DFT results

Formula  Symmetry  Case  Theory  Remark  Result
clean Mo(110)  -  surface Mo atom (bonded to H and 10 Mo; level with the adsorbate-free surface's top heavy atom; one of 3 alike) beside reacted HI (split into I (on Mo) and H (on Mo)), coverage 0.89 per nm²  r2SCAN+rVV10  other products may be lower  Mo-H bond distance 2.04 angstrom; minimum Mo–Mo bond length 2.67 angstrom; maximum Mo–Mo bond length 3.15 angstrom
B interstitial at the (110) twin boundary in MnP-type NiSi  -  most stable site, one solute atom per 0.68 nm²  r²SCAN  -  smallest B-Si spacing around the B solute 1.95 angstrom; smallest B-Ni spacing around the B solute 1.98 angstrom; net atomic charge of the B solute (Bader) -1.45 e; Voronoi polyhedral volume of the B solute atom 8.6 Å^3
clean W(110)  -  tetrakis(dimethylamido)hafnium adsorbed on a full inhibitor layer of 1,3-dimethylimidazol-2-ylidene (bound by IMe → C5H7N2* + ½ H2; 3.4 per nm²), 1.48 nm² cell, gas at 10 Pa  transition-state theory on r2SCAN+rVV10  not checked against measurements; with estimated vibrations  log10 of the equilibrium fractional coverage by the intact molecule at 250 °C, ignoring reactions -8.9
adsorbed atomic H on Al/Ni-terminated, (110)-oriented NiAl predosed with O to a coverage of 8.5 × 10¹⁴ atoms/cm²  -  0.94 nm² cell  rev-vdW-DF2  -  net atoms-in-molecules (AIM) charge of the adsorbate -0.48 e; ΔΦ_ads 0.03 eV; highest-frequency harmonic mode of the adsorbate 1289 1/cm
TiCl4 on 2×1-reconstructed Si0.5Ge0.5(100) with both atoms of each dimer capped by one H  -  coverage 0.82 per nm², intact  r2SCAN+rVV10  one random arrangement of the alloy  net QTAIM charge of the adsorbate -0.06 e; vacuum-level change caused by the adsorbate 0.11 eV
melt-quenched amorphous InGaZnO4 (quench rate 3 K/ps)  -  O atom (bonded to 2 In and 1 Ga; 2.44 Å from the defect) at an O vacancy (charge +2; the missing O was bonded to 1 In, 1 Ga and 2 Zn; nearest metals Ga at 1.9 Å, In at 2.1 Å, Zn at 2.5 Å, Zn at 2.5 Å and In at 3.7 Å)  r²SCAN  not checked against measurements; a learned potential made the glass; without the cell's charged background, about 0.2 eV higher per unit of positive charge; with the core hole its sign may differ  ΔEB(O 1s, initial state) with respect to the pristine-film O average 0.47 eV; O 1s BE shift (initial state only, same atom, defective minus pristine) 0.17 eV
acetylacetone (enol) adsorbed on hydroxylated monoclinic HfO2(-111), with 2.3 terminal OH, 2.3 bridging OH and 2.3 H2O per nm²  -  coverage 0.76 per nm², reacted: split into C5H7O2 (on Hf) and H (on O), 1 O-H bond opened  RPBE-D3//r2SCAN+rVV10  not checked against measurements; other products may be lower  E_ads for reactive adsorption from the gas phase (negative if exothermic) -0.98 eV
arsenic-doped germanium (Fd-3m) with a substitutional dopant concentration of 3.4×10²⁰ cm⁻³ (0.781 at.%)  -  periodic array of neutral dopants, at the undoped r2SCAN lattice, no spin-orbit coupling, conduction band edge taken at L  r²SCAN  not checked against measurements  EF − EC (rigid-band approximation, undoped host at the same electron concentration) 0.291 eV; electronic density of states at EF from the undoped band structure, rigidly filled with the same number of conduction electrons 1.9e+21 per eV per cm³
zinc-blende GaAs  F-43m  Cl on As's site, charge 0, atom: Cl with 4 Ga at 2.41 to 2.98 Å, part of the defect  HSE06 ΔSCF on r2SCAN geometries  such values missed their lab check, which had only other elements; one k-point can split like atoms by about 0.3 eV  Cl 2p core-level shift with respect to Cl_As in the +2 charge state -0.93 eV
clean MgO(100)  -  reaction Mg* + 2 Hacac(g) → Mg vacancy holding 2 H + Mg(acac)2(g) at a top Mg atom (originally bonded to 5 O), 1.41 nm² cell  RPBE//r2SCAN+rVV10  r2SCAN+rVV10 missed its lab check on which materials etch  overall reaction energy per atom removed -0.06 eV
Al3Sc  #221  unsupported (100) film with a thickness of 1.84 nm, made, 9 atomic layers, both faces Al-terminated  RPBE on rescaled r2SCAN geometries  this method missed its lab check on elements' work functions  workfunction ϕ 4.28 eV
2H-WSe2  P63/mmc  vacancy of Se next to a vacancy of W, 2H polytype, at the measured lattice, charge 0, atom: W with 5 Se at 2.41 to 2.59 Å and 1 W at 2.90 Å, 2.4 Å from the defect  HSE06 ΔSCF on r2SCAN geometries  such values missed their lab check, which had only other elements  W 4f binding energy shift with respect to the pristine bulk 0.06 eV
ring-C5 adsorbed on Ru(0001)  -  ring-C5: a ring of bare carbon atoms  rev-vdW-DF2  this method missed its lab check  E_f (vs. CH4(g), H2(g)) 8.92 eV
β-ZrF4(100)  -  reaction Zr(OCH3)* + F* + Si(CH3)3(OCH3)(g) → Zr(OCH3)2* + SiF(CH3)3(g) at a top Zr atom (originally bonded to 6 F), 1.54 nm² cell  rev-vdW-DF2//r2SCAN+rVV10  not checked against measurements; a state may be metastable  ligand uptake energy (negative = exothermic) -0.24 eV
NH2/OH/NH-terminated amorphous Si2N2O (1.7, 3.4 and 3.4 groups/nm², respectively)  -  reaction N-H* + GeH4 → N-GeH3* + H2, 1.18 nm² cell  ωB97M-V//r2SCAN+rVV10  r2SCAN+rVV10 missed its lab check on barriers; its edge-sharing tetrahedra may be unusually reactive; one patch of a glass that a learned potential made; the slab has a lower form  reaction barrier from the adsorbed state 1.97 eV; ΔE‡ relative to the separated reactants 1.64 eV
Si(001)-(2×1):H surface, apart from the reacting sites  -  reaction SiHCl3(g) → SiCl3* + H* (dissociative adsorption) at neighbouring atoms of two dimers in one row (bare Si and bare Si), 2.36 nm² cell  HSE06-D3(BJ)//r2SCAN+rVV10  not checked against measurements  adsorption energy before reaction (negative if bound) -0.54 eV; energy of reaction, from isolated reactants to product -2.87 eV